compound & space group & system & theory & remark & Sc 2p core-level shift with respect to Sc_Hf in the -1 charge state [eV] \\
\hline
ordered Hf$_{0.5}$Zr$_{0.5}$O$_2$ & #7 & v$_{O}$-Sc$_{Hf}$, polar orthorhombic phase, Hf and Zr in alternate (001) planes, charge +1, on the O site with 2 Hf at 2.04 to 2.13 Å and 1 Zr at 2.17 Å, atom: Sc with 6 O at 2.07 to 2.26 Å, part of the defect & PBEsol ΔSCF on r2SCAN geometries & such values missed their lab check, which had only other elements & 0.34 \\